First-principles data

monoclinic Cu3Ni4O48SnV16 (C2, no. 5) by HSE06 → volume 14 Å³ per atom